[HSE06] O interstitial near the HfO2–Si(001) interface, 0.5 Å into the Si from interface 2, the lower (001) face of Si against HfO2, bonded to 2 Si at charge 0 (remark: one site in one model; shallow levels aren't counted): stable charge across the gap of Si = 0.00 e
[r²SCAN] amorphous In-Zn oxide (In:Zn = 1:2), O atom (neighbours In at 2.10 Å (which has 6 O), In at 2.16 Å (5 O), In at 2.17 Å (6 O); 3.9 Å from the defect) at an O vacancy holding one H (charge -1; as H on metal; the missing O was bonded to 1 In and 3 Zn; nearest metals Zn at 1.9 Å, Zn at 2.1 Å, In at 2.3 Å, Zn at 2.4 Å and Zn at 2.8 Å) (remark: such values missed their lab check; a learned potential made the glass; it may ionize in a larger cell; metals trap two of the electrons, and in HSE06 such forms are almost never as stable as charge +1; the sign means little, as η is near 1): quadrupole coupling C_Q of ¹⁷O = -3.54 MHz, field-gradient asymmetry η = 0.93
[LAK with a full core hole on r²SCAN geometries] a-GaZnO (Ga:Zn = 2:1), O atom (neighbours Ga at 1.81 Å (which has 4 O), Zn at 1.90 Å (4 O), Zn at 1.90 Å (4 O); 3.13 Å from the defect) at an O vacancy (charge +2; the missing O was bonded to 2 Ga and 2 Zn; nearest metals Ga at 2.1 Å, Zn at 2.2 Å, Ga at 2.4 Å, Ga at 3.5 Å and Zn at 3.5 Å) (remark: such values missed their lab check; a learned potential made the glass; includes a lasting rearrangement of the glass): shift of the onset of the O K-edge absorption (relative to the same atom without the defect) = -0.61 eV, shift of the centroid of the O K-edge absorption (relative to the same atom without the defect) = 0.17 eV
[r²SCAN+rVV10] amorphous InGaZnO4 with 6.9 OH per nm², N atom (bonded to 2 C and Hf; N-C 1.45 Å, N-Hf 2.01 Å; one of 2 alike) of intact adsorbed Hf(NEtMe)4, coverage 0.43 per nm² (remark: one small patch, and a learned potential made the glass; the surface is metastable, as it has a lower form; at best metastable, as a reacted form is lower): height above the adsorbate-free surface's top heavy atom = 0.9 Å